Computed values

Crystal; Space group; Method; Result
C₁₁H₁₁Fe₂NO₇S₂; P-1; r²SCAN+rVV10; "nearest neighbours (H–C) 1.09 Å; nearest neighbours (C–O) 1.15 Å; nearest neighbours (N–C) 1.43 Å; nearest neighbours (Fe–C) 1.76 Å; nearest neighbours (C–S) 1.83 Å"
La₈Si₅ON₁₄; P-1; r2SCAN meta-GGA; "nearest neighbours (Si–O) 1.69 Å; nearest neighbours (Si–N) 1.70 Å; nearest neighbours (La–N) 2.43 Å; nearest neighbours (La–O) 2.45 Å"